Simulation summary

m-hafnium(IV) oxide, ($\mathrm{S_{O}}$–$\mathrm{H_{i}}$) defect complex, charge 0, spin 1/2, on the O site with 3 Hf at a mean 2.08 Å, about C1 symmetry, nucleus: Hf with 1 H at 1.98 Å, 6 O at 2.05 to 2.39 Å and 1 S at 2.39 Å, 1.98 Å from the atom with the most spin / PBEsol on HSE06 geometries (remark: this charge is never the stable one; the isotropic part lacks core polarization) / isotropic hyperfine coupling constant of ¹⁷⁷Hf -14.1 MHz / axial part (A∥ − A$_{iso}$)/2 of the ¹⁷⁷Hf hyperfine tensor 8.09 MHz
product complex of the gas-phase protolysis YCp3 + HI → YCp2I + CpH, in the singlet electronic state / ωB97X-D3(BJ) / entropy with respect to the infinitely separated reactants (298 K, 1 bar) -118.6 J/(mol K) / Σq_Hirshfeld (atoms of reactant 1) 0.27 e
the gas-phase protolysis GeCl4 + PH3 → GeCl3PH2 + HCl / r2SCAN-D4//ωB97X-D3(BJ) / Δ$_{r}$H(298 K) 25.7 kJ mol⁻¹
amorphous Ga-Zn oxide (Ga:Zn = 1:1), O atom (bonded to 2 Ga and 1 Zn; 3.68 Å from the defect) at interstitial H (charge +1; as a hydroxyl; nearest metals Ga at 2.4 Å, Ga at 2.4 Å, Zn at 2.5 Å, Zn at 2.6 Å and Zn at 2.9 Å) / r2SCAN meta-GGA (remark: such values missed their lab check; a learned potential made the glass) / C_Q(¹⁷O) 5.57 MHz / asymmetry η$_{Q}$ of the quadrupole coupling tensor 0.56
single Zr adatom at a square-microfacet (A-type) step on the Ir(111) surface / transition-state theory on r2SCAN+rVV10 (remark: this method missed its lab check on barriers; the prefactor is assumed, and may be tenfold off) / single-path rate of adatom descent at the step via atomic exchange at 25 °C 0.14 s⁻¹ / single-path rate of adatom descent at the step via atomic exchange at 100 °C 64 s⁻¹ / single-path rate of adatom descent at the step via atomic exchange at 250 °C 71000 s⁻¹ / single-path rate of adatom descent at the step via atomic exchange at 400 °C 3.5e+06 s⁻¹
ligand redistribution MoO$_{2}$Cl$_{2}$(g) + GeH$_{4}$(g) → MoH(O)$_{2}$Cl(g) + GeH$_{3}$Cl(g) / ωB97X-D3(BJ) / ΔS‡ (298 K, 1 bar, singlet path, vs. separated reactants) -140.1 J/(mol K) / ZPE(TS) − ΣZPE(isolated reactants) for the singlet path 5.5 kJ mol⁻¹
t-KNbO$_{3}$(001) (space group P4mm) between Ru-terminated RuAl(001) electrodes in short circuit, 16 cation planes thick, ending in NbO2 below and KO above, CsCl-type RuAl strained to fit the film, abrupt single-domain model, polarized away from the top interface, planes counted from the interface that the polarization points away from / r2SCAN+rVV10 (remark: not checked against measurements; the electrode is strained by up to 5.8%) / layer-projected DOS at the Fermi energy, cation layer 1 0.091 per eV per cation / layer-projected DOS at the Fermi energy, cation layer 2 0.10 per eV per cation / layer-projected DOS at the Fermi energy, cation layer 3 0.0016 per eV per cation / layer-projected DOS at the Fermi energy, cation layer 4 0.010 per eV per cation / layer-projected DOS at the Fermi energy, cation layer 5 9.8e-05 per eV per cation / layer-projected DOS at the Fermi energy, cation layer 6 0.0019 per eV per cation
an extra Rh atom in amorphous Nb2O5, charge 0, mean over cells' lowest sites / r2SCAN meta-GGA (remark: not checked against measurements; a learned potential made the glass; an electronic state is unsure; the glass settled further in some cells) / E$_{sol}$ vs. bulk Rh 1.77 eV / incorporation energy relative to an isolated Rh atom -3.64 eV
alpha-quartz silicon(IV) oxide in #154, ($\mathrm{C_{Si}}$–$\mathrm{F_{O}}$) defect complex, overall spin moment 0 μB when the defect charge is +1, 1 μB when it is 0, metastable arrangement when it is 0 / DD-r2SCAN (remark: such values missed their lab check) / luminescence band width at 0 K for capture of an electron by the defect with charge +1 0.61 eV / spectral width of the emission at T = 0 K (h⁺ capture, initial q = 0) 0.95 eV
carborundum in #216, B_Si at the Si core of the 90° Shockley partial dislocation, Burgers vector 1/6⟨112⟩, line along ⟨110⟩, glide plane (111), core structure: glide set, with the double-period reconstruction, one defect per 12.3 Å of line / r2SCAN meta-GGA (remark: this method missed its lab check in Si) / binding energy to the dislocation (positive = attractive) at a Fermi level 0.52 eV above the VBM 2.50 eV / binding energy to the dislocation (positive = attractive) at a Fermi level 1.72 eV above the VBM 0.68 eV
Ba/Hf co-doped SrTiO$_{3}$ perovskite (1 Ba replacing Sr and 1 Hf replacing Ti per 8 f.u.), one quasi-random cell, stress-free, space group R3, pseudocubic axes a ≤ b ≤ c / PBEsol on r2SCAN+rVV10 geometries (remark: this method missed its lab check) / optical dielectric constant along the a axis 5.82 / bb component of the electronic dielectric tensor 5.82 / ε$_{∞}$ (E ∥ c) 5.82
W substituting for Si at the coincidence interface of Si-terminated CoSi2(111) with Ru(0001), one solute atom per 0.86 nm², matched at 7:13 surface cells, rotated by 5.2°, Ru strained by 2% and 2% / RPBE (remark: the same calculation in r2SCAN missed its lab check; an idealized interface, with no sites tried inside the Ru; the conductor would break within itself first) / effect of solute on work of separation, per solute atom, Rice-Wang (positive = cohesion-enhancing, negative = embrittling), CoSi$_{2}$-side fracture surface carrying the solute -0.27 eV
surface reaction SiH$_{3}$Cl_ad → SiH$_{3}$_ad + Cl_ad on Si-terminated CoSi$_{2}$(111) in the presence of 5.4 coadsorbed Co per nm², A = 1.12 nm² / optB88-vdW//rev-vdW-DF2 (remark: not checked against measurements; an adsorbed state may be short-lived; it may split as it lands) / reaction energy with each species adsorbed separately -0.36 eV
baddeleyite (zirconium(IV) oxide), ($\mathrm{Si_{Zr}}$–$\mathrm{Si_{Zr}}$) defect complex, charge -1, spin 1/2, about C1 symmetry, nucleus: Zr with 7 O at 2.08 to 2.46 Å, with the most spin / DD-PBE0 on HSE06 geometries (remark: this charge is never the stable one) / Voronoi atomic spin population ρ 0.333 electrons
clean cobalt (0001) surface, ordered monolayer of the phosphonic acid C12H11O3P (R-PO(OH)2 → RPO3H* + ½ H2, R = biphenyl-4-yl), areal density 4.76 nm⁻², 2-molecule supercell / optB88-vdW on rev-vdW-DF2 geometries (remark: not checked against measurements; uncertain by about 0.2 μB) / m$_{spin}$(coated FM slab) − m$_{spin}$(uncoated FM slab) -0.2 μB per molecule
the gas-phase protolysis GeH3F + HF → GeH2F2 + H2 / ωB97M-V//ωB97X-D3(BJ) / Δ$_{r}$H(298 K) -60.3 kJ mol⁻¹ / Gibbs free energy of the products relative to the reactants at 100 °C and 1 bar -53.8 kJ mol⁻¹ / Gibbs free energy of the products relative to the reactants at 200 °C and 1 bar -52.3 kJ mol⁻¹ / Gibbs free energy of the products relative to the reactants at 300 °C and 1 bar -51.1 kJ mol⁻¹ / Gibbs free energy of the products relative to the reactants at 400 °C and 1 bar -49.9 kJ mol⁻¹
MoS$_{2}$ monolayer with S partially exchanged for F (2.9 × 10¹⁴ cm⁻²), recoil ejection of Mo from the surface, 0 K, 1.40 nm² cell, Mo kicked outward along the normal, 3 Mo-S and 3 Mo-F bonds to the surface, 1.51 Å below the topmost atom / r2SCAN+rVV10 on r2SCAN geometries (remark: not checked against measurements) / unrelaxed binding energy of Mo (cost of removal as a neutral atom, all atoms fixed) 9.50 eV
interstitial O near the interface of Al2O3 on Si(001), 1.9 Å into the Si from interface 2, the lower (001) face of Si against Al2O3, bonded to 2 Si at charge 0, bonded to 2 Si at charge -2 / HSE06 hybrid DFT (remark: one site in one model; includes a wider rearrangement of the stack; its rebonding leaves an atom further out short of a bond; not converged with the cell's size; its depth differs with its charge; this method missed its lab check) / effective electron correlation energy, U_eff, of the defect in charge state -1 -0.17 eV
low-density amorphous InGaZnO$_{4}$ (5.53 g/cm³), metal with a share of the trapped electrons at an O vacancy holding one H (charge -1; with two electrons trapped on metals) / r2SCAN ΔSCF (remark: not checked against measurements; a learned potential made the glass; without the cell's charged background, about 0.2 eV higher per unit of positive charge; some sites may ionize in a larger cell; some sites include a lasting rearrangement of the glass; most sites are probably less stable than at charge +1) / Ga 2p binding energy minus its mean value in the defect-free film (averaged over 5 Ga sites) -0.80 eV / min. ΔBE(Ga 2p) (5 Ga sites, vs. mean Ga BE of the defect-free film) -1.20 eV / Ga 2p chemical shift with respect to the average Ga 2p binding energy in the defect-free film, highest of 5 sites where that atom is gallium -0.37 eV
cubic yttrium sesquioxide, $\mathrm{Cu_{Y}}$, charge +2, spin 1, on the Y site with 6 O at a mean 2.28 Å, about C1 symmetry, nucleus: O with 4 Y at 2.18 to 2.39 Å, 2.76 Å from the atom with the most spin / DD-PBE0 on HSE06 geometries (remark: a lower, rearranged state exists) / isotropic ¹⁷O HFCC -8.45 MHz / A$_{dip}$(¹⁷O) (A∥ = A$_{iso}$ + 2A_dip) -6.79 MHz / oxygen-17 quadrupole coupling constant (QCC) -1.22 MHz / Voronoi atomic spin population ρ 0.087 electrons
β-Si3N4 in P63/m, Hf on Si's site next to a vacancy of N, charge 0, spin 1/2, on the N site with 3 Si at a mean 1.73 Å, about Cs symmetry, nucleus: Hf with 4 N at 2.01 to 2.74 Å, part of the defect and with the most spin / PBEsol on HSE06 geometries (remark: hardly checked against measurements for such a metal; the orbital term is left out, and may be large; the isotropic part lacks core polarization) / isotropic hyperfine coupling constant of ¹⁷⁷Hf -4.36 MHz / axial part (A∥ − A$_{iso}$)/2 of the ¹⁷⁷Hf hyperfine tensor 12.1 MHz
wurtzite AlN in P63mc, vacancy on N's site, charge +3 / PBEsol (partly with r2SCAN force constants) + T-matrix (remark: not checked against measurements; the defect's scattering is probably a little low; a charged defect's resonance can depend on the cell's size; a lower structure may have been missed; this charge state may not be the stable one) / frequency of the lowest phonon-scattering resonance, sharp or broad, determined from scattering phase shifts 5.9 THz
a-In–Ga–Zn–O with cation ratio In:Ga:Zn = 1:4:1, Ga atom (with a share of the trapped electrons; neighbours O at 1.91, 1.93 and 1.94 Å; nearest metal Ga at 2.52 Å; 1.52 Å from the defect) at an O vacancy (charge 0; the missing O was bonded to 2 Ga and 1 Zn; nearest metals Ga at 1.5 Å, Ga at 1.6 Å, Zn at 2.7 Å, Ga at 3.0 Å and Ga at 3.5 Å) / r2SCAN meta-GGA (remark: not checked against measurements; a learned potential made the glass; with the core hole its sign may differ) / initial-state Ga 1s core-level binding energy shift relative to the Ga average in the defect-free film 0.38 eV / initial-state gallium 1s core-electron binding energy minus that of the same atom without the defect 0.35 eV
elemental silicon-I, $\mathrm{Rh_{i}}$, charge +1, spin 1, about Td symmetry, nucleus: Si with 4 Si at 2.35 to 2.36 Å, 4.54 Å from the atom with the most spin, mean of 12 alike / DD-PBE0 on HSE06 geometries / Voronoi atomic spin population ρ 0.021 electrons